Calculated properties

formula  space group  system  method  remark  result  experiment
niobium molybdenum telluride (NbMoTe₄)  -  2D sheet  rev-vdW-DF2  -  work function 5.01 eV  -
TiO2  P42/nmc  -  DFT-PBE  doubtful  lowest optical phonon at the zone centre (negative if imaginary) -49.19 cm⁻¹  -
indium monosulfide  R3m  -  SevenNet-0+D3(BJ) (machine-learned potential)  -  bulk modulus 36 GPa  -
intermetallic Ga₃Li  Pm3̄m  (111)-plane biaxial strain: -2.4%  DFT-r2SCAN  without LO-TO splitting  highest zone-center phonon 348 cm-1  -
intermetallic AuZr₂  I4/mmm  -  DFT (LDA)  -  lattice constant a 3.246 Å; lattice constant c 11.43 Å; density 10.47 g/cm³; mean distance to the nearest neighbour 2.932 Å  a = 3.28, c = 11.6 Å (C11b)
tin silicide (SnSi₂)  C2/m  +2% uniaxial deformation along [001], cell otherwise fixed  MACE-MPA-0 (machine-learned potential)  -  energy relative to the unstrained cell 3.222 meV/atom; uniaxial stress, positive in tension 2.044 GPa  -
aluminum vanadium arsenide (Al₃V₂As₃)  R32  ferromagnetic configuration  RPBE  -  magnetic moment 0.34 μB/atom  -
GaBi5  P-62m  -  DFT-PBE  -  formation energy 0.12 eV/atom  -